Calculated properties

## AlKF4 [#123]
DFT (r2SCAN) results
ΔHf: -3.64 eV per atom

## TlHgSr4LiF [#129], no spin
DFT (r2SCAN) results
ΔHf: -1.07 eV per atom